wurtzite-type AlN with magnesium substituted on 16.7% and titanium on 16.7% of the cation sites, (0001) epitaxial film, +3% biaxial strain, alloy modeled by one Al32Mg8Ti8N48 SQS
functional: r2SCAN+rVV10
remark: not checked against measurements
ε11^S (static, ⊥ c): 9.88
static dielectric constant parallel to c at constant strain, ε∥^S: 13.75

wurtzite-type GaN with beryllium substituted on 16.7% and zirconium on 16.7% of the cation sites, relaxed lattice parameters and positions (zero stress), one Ga32Be8Zr8N48 SQS, no configurational averaging
functional: hybrid DFT (HSE06)
remark: not checked against measurements
ε11^S (static, ⊥ c): 11.43
static dielectric constant parallel to c at constant strain, ε∥^S: 16.19